Computed values

Task: estimate the DFT-r2SCAN result for a Mo-on-In substitution complexed with a N-on-O substitution (MoIn–NO) in bixbyite In2O3 (charge +2, on the In site with 6 O at 2.13 to 2.23 Å).
Answer: O Bader charge (one atom, 3.2 Å from the defect center) -1.28 e, O Bader charge (one atom, 3.5 Å from the defect center) -1.27 e, average Bader charge of 3 O atoms 3.6 Å from the defect center -1.28 e, average Bader charge of 2 O atoms 3.7 Å from the defect center -1.27 e, In Bader charge (one atom, 3.7 Å from the defect center) 1.93 e and In Bader charge (one atom, 3.9 Å from the defect center) 1.93 e

Q: What does PBE0-D3(BJ)//ωB97X-D3(BJ) give for the gas-phase reaction Cu(acac) + SiH2Cl2 → CuH(SiHCl2)(acac) (acac: acetylacetonate) (remark: the same calculation in ωB97M-V missed its lab check on transition metals' reaction enthalpies; a species has a lower, rearranged form; a species is a high-lying triplet, not what would really form)?
A: The enthalpy of reaction at 298 K is 154.3 kJ/mol.

Task: estimate the r²SCAN+rVV10 result for a single O2 molecule on free-standing 1H-MoS2 monolayer with a nearest top-bottom pair of S vacancies (in its physisorption well) (remark: the molecule can also react with the sheet).
Answer: O–O bond length of the molecule 1.226 Å, largest shift in position of a sheet atom 0.00 Å and total spin magnetic moment 2 μ_B

Q: What does PW6B95-D3(BJ)//ωB97X-D3(BJ) give for the product complex of the gas-phase ligand exchange Cu(iPr-amd) + AlI3 → CuI + Al(iPr-amd)I2 (singlet; iPr-amd: N,N'-diisopropylacetamidinate) (remark: not checked against measurements)?
A: The enthalpy minus the summed enthalpies of the isolated reactants, all at 298 K is -358.1 kJ/mol.

Q: What does DD-PBE0 on HSE06 geometries give for a Re-on-Ga substitution (ReGa) in hexagonal GaN (charge +1, spin 1/2, about Cs symmetry, nucleus: Ga with 4 N at 1.94 to 1.97 Å, 3.34 Å from the atom with the most spin) (remark: the isotropic part lacks core polarization)?
A: The gallium-69 contact hyperfine constant is -8.04 MHz and the Ga-69 dipolar hyperfine constant A_dip (A∥ = A_iso + 2A_dip) is -0.44 MHz.

Task: estimate the ωB97M-V/SMD//B3LYP-D4 result for N(CH3)4⁺-assisted Si–Ge cleavage by aqueous OH⁻ in the SiH3-GeH3 model of SiGe (3 further explicit waters, etchant at 1 mol/L, its parts already together, associative path) (remark: this method missed its lab check; ωB97M-V's barriers for Ge and SiGe are far above those from measured etch rates).
Answer: gas-phase ΔEel part of the activation Gibbs energy at 25 °C -51.1 kJ/mol, implicit solvation term in ΔG‡ (25 °C) 35.2 kJ/mol, ZPE contribution to ΔG‡ at 25 °C 10.1 kJ/mol, thermal enthalpy term ΔH‡_therm of the Gibbs energy of activation at 25 °C -2.0 kJ/mol and entropic barrier −TΔS‡ at 25 °C 53.7 kJ/mol

Task: estimate the rev-vdW-DF2 result for a bilayer of GaSe-type Ga2SSe (Se-Ga-Ga-S from the bottom) on ZrS2 in AbC BccB stacking (sites lettered from the bottom, anions in capitals, strained to a common lattice) (remark: not checked against measurements).
Answer: valence band maximum with respect to the top-surface vacuum level -6.267 eV and E_CBM − E_vac (top side) -5.656 eV

Task: estimate the DFT-PBEsol result for the band of the symmetric C-H stretch of CH3 bonded to N (4 modes per cell) at the reacting site after the step Ti(NMe2)4 → Ti(NMe2)3* + NMe2* on clean Ru(0001) (1.0 nm² cell) (remark: such values missed their lab check in r2SCAN+rVV10; the product may have lower forms).
Answer: ω_harm (intensity-weighted mean) 2842 cm⁻¹

Task: estimate the r²SCAN on HSE06 geometries result for a Rh-on-Al substitution (RhAl) in alpha-Al2O3 [R-3c] (charge -3, spin 1/2, about C1 symmetry, nucleus: O with 3 Al at 1.79 to 1.86 Å and 1 Rh at 2.12 Å, 2.12 Å from the atom with the most spin) (remark: this charge is never the stable one; in a test radical the isotropic part was over 25% off the all-electron value).
Answer: isotropic part of the ¹⁷O hyperfine tensor -45.0 MHz and ¹⁷O anisotropic HFCC A_aniso (A∥ = A_iso + 2A_aniso) -10.9 MHz

Q: What does r²SCAN+rVV10 with HSE06 band edges give for a Mo interstitial (Mo_{i}) in Ge4SeS3 [P-1] (an ordered alloy, in the growth that favours it most, with chemical potentials relative to the elements of -1.78 eV for Mo) (remark: a lower state may be missing; the defect may not keep this charge in a larger cell; an unsure finite-size correction; not checked against measurements)?
A: The E_f(q = +5, EF = E_VBM) is 2.84 eV.

Task: estimate the DFT-r2SCAN result for a CuInP2S6-type monolayer of AgInP2Se6 (in a form with no polar shift, on the polar form's lattice) (remark: not checked against measurements; it has no polar well).
Answer: total energy minus that of the polar form -0.02 meV per 10-atom cell

Q: What does r²SCAN molecular dynamics give for the recoil ejection of Si(NH3) from the surface of β-Si3N4(0001) with 6.0 NH2 and 6.0 NH per nm², then modified (added HCl: 0.7 per nm²) (kick along the outward normal to the group Si(NH3) as a whole, which has 3 Si-N bonds to the surface and whose Si lies 2.70 Å below the highest atom, 1.50 nm² cell at 0 K) (remark: not checked against measurements; a weaker kick already tears the group apart; the threshold for a recoil of one of its atoms alone could be quite different)?
A: The threshold recoil energy (at which the Si leaves as Si) is 32.3 eV.